Calculated properties

1. Au<sub>6</sub>Pd (No. 123): r²SCAN computed band gap 0.00 eV
2. YbNi<sub>2</sub>Si<sub>2</sub> (No. 139), biaxially strained by +0.75% in the (100) plane: HSE06 computed band gap 0.00 eV
3. BaAg<sub>2</sub>SiSe<sub>4</sub> (No. 121): PBEsol+D3(BJ) computed band gap 0.17 eV; vs observed: band gap = 1.83 eV (tetragonal)
4. La2Ag4ZnIn3 (Amm2), +2.25% shear strain between [100] and [010]: HSE06 computed band gap 0.00 eV
5. Al2O3 (C2/m): HSE06 computed band gap 6.53 eV; vs observed: Al2O3 (phase not stated): band gap = 8.8 eV
6. RhIn<sub>2</sub> (No. 123): r2SCAN-L computed band gap 0.00 eV
7. LaIr<sub>2</sub>B<sub>2</sub>N (No. 139): HSE03 computed band gap 0.00 eV
8. beta-TaNO (P21/c), +2% biaxial strain in the (001) plane, other dimensions held: DD-r2SCANH computed band gap 3.20 eV; vs observed: unstrained TaNO (P21/c): band gap = 2.4 eV (powder, metal-loaded photocatalyst)
9. CaIrP (P-6m2): WC computed band gap 0.00 eV
10. In<sub>4</sub>NAs<sub>3</sub> (No. 156), at 1.5 GPa: HSE06 computed band gap 0.00 eV
11. TiZnAl2 (I4/mmm): r²SCAN computed band gap 0.00 eV
12. LuCo<sub>2</sub>Ge<sub>2</sub> (No. 139), uniaxially strained by -3% along [001]: PBEsol+DMFT computed band gap 0.00 eV
13. Ba<sub>2</sub>AuP (No. 225): GW (G0W0@r2SCAN) computed band gap 1.13 eV
14. LiTiRhPb (No. 216), at 5 GPa: PBEsol computed band gap 1.09 eV
15. W<sub>3</sub>NbC<sub>2</sub>Si<sub>2</sub> (No. 156): HSE12s+SOC computed band gap 0.00 eV
16. Re<sub>2</sub>S<sub>3</sub>Te (No. 6): HSE06+D3(BJ) (remark: doubtful) computed band gap 0.40 eV